formula, case, functional, remark, 1D anharmonic fundamental frequency along this mode [cm⁻¹], anharmonic first-overtone frequency [cm⁻¹], anharmonically corrected fundamental band position after H-to-D exchange [cm⁻¹], anharmonic H/D frequency ratio, relative anharmonic shift from the harmonic wavenumber [%]
cubic AlAs, "Te–H defect pair (Te_As–Hᵢ), charge 0, C3v symmetry, local vibrational mode: the highest of 2, mainly a stretch of Al-H", r2SCAN, the neighbours' giving way would lower it by roughly 3%, 1505, 2966, 1086, 1.386, -3.2